First-principles data

| compound | system | method | largest change in C–N bond distance upon adsorption [Å] |
|---|---|---|---|
| SiH2(NHtBu)2 adsorbed on bare monoclinic ZrO2(-111) | coverage 0.75 per nm², intact | r2SCAN+rVV10 | 0.037 |